Simulation summary

monoclinic ThPd4Al8 (space group C2/m, monoclinic), neutral thorium antisite on the palladium site, 26 atoms/cell / r2SCAN / density of states within about 0.4 eV of the Fermi level 0.352 states/eV per atom
tetragonal IrCo2NiAl4 (space group P4/mmm, tetragonal), palladium on the nickel site, sublattice concentration 1/4 / LDA / density of states within about 0.4 eV of the Fermi level 0.471 states/eV per atom / largest spin moment on one atom 0.001 μB
Pb3Si2C3, atomically thin sheet / PBEsol / density of states within about 0.4 eV of the Fermi level 0.211 states/eV per atom
MoNbSe4 (space group P-6m2) / vdW-DF / density of states within about 0.4 eV of the Fermi level 0.415 states/eV per atom
LiGe (space group I41/amd), Si substituting for Ge (site 1 of 2), 8.33% Si / optB88-vdW / density of states within about 0.4 eV of the Fermi level 0.222 states/eV per atom
tetragonal LiFeP (space group P4/nmm, tetragonal), neutral oxygen interstitial, 24 atoms/cell / PBE+U (remark: doubtful: the average over energy may be far from the value at the Fermi level itself, and can even change the other way) / density of states within about 0.4 eV of the Fermi level 0.316 states/eV per atom
Ni4Si3Ge (space group Pm), Zn substituting for Si (next to 2 Ge and 6 Ni), 16.7% Zn / PBE / density of states within about 0.4 eV of the Fermi level 0.270 states/eV per atom
alpha-ZrSi (space group Pnma), neutral Zr vacancy, 32-atom cell / r2SCAN / density of states within about 0.4 eV of the Fermi level 0.378 states/eV per atom
tetragonal Ag2InSn (space group P4/mmm, tetragonal) / PBEsol / density of states within about 0.4 eV of the Fermi level 0.344 states/eV per atom / elastic constant C11 96.66 GPa / elastic constant C12 63.11 GPa / elastic constant C13 66.72 GPa / elastic constant C33 106.4 GPa / elastic constant C44 -3.16 GPa
trigonal GaBSb2 (space group P3m1, trigonal), neutral boron-site vacancy (site 1 of 2), 32 atoms/cell / WC / density of states within about 0.4 eV of the Fermi level 0.148 states/eV per atom
triclinic In4O3Te3 (space group P1, triclinic) / PBEsol (remark: doubtful: it relaxed to a cell whose proportions differ from the given one's by over 8%) / density of states within about 0.4 eV of the Fermi level 0.064 states/eV per atom
tetragonal RuNi2AgAl4 (space group P4/mmm, tetragonal), lithium on the silver site, sublattice concentration 1/4 / LDA / density of states within about 0.4 eV of the Fermi level 0.433 states/eV per atom
tin ditelluride, atomically thin sheet / revPBE / density of states within about 0.4 eV of the Fermi level 0.464 states/eV per atom
monoclinic ordered Hf0.25Zr0.5Ti0.25Si (space group Pm, monoclinic), neutral hafnium-site vacancy, 32 atoms/cell / r2SCAN / density of states within about 0.4 eV of the Fermi level 0.401 states/eV per atom
monoclinic ordered PtGe0.25Si0.75 (space group Pm, monoclinic) / r2SCAN / density of states within about 0.4 eV of the Fermi level 0.234 states/eV per atom
In2NAs (space group P3m1), Cd substituting for In (4-fold site), 25% Cd / PBEsol / density of states within about 0.4 eV of the Fermi level 0.228 states/eV per atom
rutile-type iridium oxide / LAK / density of states within about 0.4 eV of the Fermi level 0.480 states/eV per atom
orthorhombic Ti2TaVSi4 (space group Pmm2, orthorhombic), lead on the vanadium site, sublattice concentration 1/4 / PBEsol / density of states within about 0.4 eV of the Fermi level 0.606 states/eV per atom
TaNbCo6 (space group P4/mmm) / PBEsol (remark: doubtful: the average over energy may be far from the value at the Fermi level itself, and can even change the other way) / density of states within about 0.4 eV of the Fermi level 1.105 states/eV per atom
rhombohedral HfZr3CN3 (space group R3m, rhombohedral) / r2SCAN+rVV10 / density of states within about 0.4 eV of the Fermi level 0.259 states/eV per atom
hexagonal ordered Sc2In0.5Ga0.5 (space group P-6m2, hexagonal) / LDA (remark: doubtful) / density of states within about 0.4 eV of the Fermi level 1.087 states/eV per atom
NbWSe4 (space group P-6m2), Sb substituting for Se (next to 3 Nb), 1 in 16 / rev-vdW-DF2 / density of states within about 0.4 eV of the Fermi level 0.399 states/eV per atom
monoclinic Ti3SeS2 (space group Cm, monoclinic), zirconium on the titanium site (next to 3 S and 3 Se), sublattice concentration 1/18 / GFN1-xTB (tight binding) / density of states within about 0.4 eV of the Fermi level 2.433 states/eV per atom
Zr2CN (space group P4/mmm), S substituting for N, 1 in 8 / PBE / density of states within about 0.4 eV of the Fermi level 0.262 states/eV per atom